DFT results

When the band of the O-H stretch of OH bonded to B (one mode per cell) at the reacting site after the step B-O-H* + Hf(NMe2)4 → B-O-Hf(NMe2)3* + HNMe2 (earlier: BCl3 binds at O-H and loses Cl as HCl, then H2O replaces the grafted group's Cl with OH, releasing HCl (twice)) on α-cristobalite SiO2(101) with 4.9 single silanols per nm² (1.6 nm² cell) is calculated with r2SCAN+rVV10 (remark: not checked against measurements; the product may have lower forms), the infrared intensity (per cell, field normal to the surface) is 14 km/mol.